DFT results

monoclinic Sc₂Ga₂Al₃N₇ in Cm, -3.6% biaxial strain parallel to (001) / DFT (PBEsol) / longest distance from Sc to its first shell of neighbours: 2.225 Å / strain normal to the (001) plane: 2.524 %
LiYFeF6 in Cc / PBE+U / net moment: 0.4 μB per atom